First-principles data

Cu(BF4)F2 (space group C2/m, monoclinic), start: r²SCAN by spin-polarised G0W0 from r2SCAN (with r2SCAN+U's spin-orbit coupling added) => E_g (r²SCAN+G₀W₀+SOC) 3.02 eV, splitting between majority- and minority-spin CBMs in r²SCAN-based G0W0 with spin-orbit interaction 0.00 eV, energy of the lowest unoccupied d level above the conduction band minimum (G0W0 on r2SCAN, with SOC) 0.00 eV
NiTeO3 (space group Pnma, orthorhombic), start: r²SCAN by spin-polarised G0W0 from r2SCAN (with r2SCAN+U's spin-orbit coupling added) => E_g (r²SCAN+G₀W₀+SOC) 3.80 eV, splitting between majority- and minority-spin CBMs in r²SCAN-based G0W0 with spin-orbit interaction 0.00 eV, energy of the lowest unoccupied d level above the conduction band minimum (G0W0 on r2SCAN, with SOC) 0.00 eV